{"formula": "Y₂PdPt₃Ga₄", "sg": "P-4m2", "xc": "DFT (r2SCAN)", "mean Bader charge (Y) [e]": 1.85, "mean Bader charge (Pd) [e]": -0.60, "mean Bader charge (Pt) [e]": -1.54, "mean Bader charge (Ga) [e]": 0.38}
{"formula": "Tl₅AuCl₈", "sg": "I-4", "xc": "r²SCAN+rVV10", "mean Bader charge (Tl) [e]": 0.73, "mean Bader charge (Au) [e]": 0.84, "mean Bader charge (Cl) [e]": -0.56}
{"formula": "BaAlSi", "sg": "P-6m2", "xc": "DFT (r2SCAN)", "mean Bader charge (Ba) [e]": 1.16, "mean Bader charge (Al) [e]": 1.13, "mean Bader charge (Si) [e]": -2.29}
{"formula": "W₃Rh₅", "sg": "Cmmm", "xc": "DFT (r2SCAN)", "mean Bader charge (W) [e]": 0.82, "mean Bader charge (Rh) [e]": -0.49}
{"formula": "Mn₂Ni₅Ge", "sg": "Pbam", "xc": "DFT (r2SCAN)", "mean Bader charge (Mn) [e]": 0.70, "mean Bader charge (Ni) [e]": -0.26, "mean Bader charge (Ge) [e]": -0.08}
{"formula": "Li₃CuNp₂Se₆", "sg": "C2/m", "xc": "DFT (r2SCAN)", "mean Bader charge (Li) [e]": 0.91, "mean Bader charge (Cu) [e]": 0.55, "mean Bader charge (Np) [e]": 1.89, "mean Bader charge (Se) [e]": -1.18}
{"formula": "C21H21OP", "sg": "R3", "xc": "r²SCAN+rVV10", "mean Bader charge (C) [e]": -0.13, "mean Bader charge (H) [e]": 0.06, "mean Bader charge (P) [e]": 3.09, "mean Bader charge (O) [e]": -1.53}
{"formula": "BaGdO3", "sg": "R-3c", "xc": "DFT (r2SCAN)", "mean Bader charge (Ba) [e]": 1.58, "mean Bader charge (Gd) [e]": 2.14, "mean Bader charge (O) [e]": -1.24}
{"formula": "VRuRh", "sg": "P3m1", "xc": "DFT (r2SCAN)", "mean Bader charge (V) [e]": 1.21, "mean Bader charge (Ru) [e]": -0.53, "mean Bader charge (Rh) [e]": -0.68}
{"formula": "C₂H₆NaO₃PSe", "sg": "P2₁/c", "xc": "r²SCAN+rVV10", "mean Bader charge (Na) [e]": 0.90, "mean Bader charge (H) [e]": 0.06, "mean Bader charge (C) [e]": 0.10, "mean Bader charge (P) [e]": 3.20, "mean Bader charge (O) [e]": -1.50, "mean Bader charge (Se) [e]": -0.13}
{"formula": "Ba₄BiAsO", "sg": "Cmcm", "xc": "r²SCAN+rVV10", "mean Bader charge (Ba) [e]": 1.31, "mean Bader charge (Bi) [e]": -1.85, "mean Bader charge (As) [e]": -1.93, "mean Bader charge (O) [e]": -1.48}
{"formula": "PrPt₂B₂C", "sg": "I4/mmm", "xc": "DFT (r2SCAN)", "mean Bader charge (Pr) [e]": 1.80, "mean Bader charge (Pt) [e]": -0.63, "mean Bader charge (B) [e]": 0.96, "mean Bader charge (C) [e]": -2.47}